First-principles data

We ran DFT-PBE on a free-standing 2D crystal of Ge2PBr (uniaxial Δa/a_0 = +2.4%, with a the shortest lattice vector) and found that its electron affinity χ is 4.6 eV.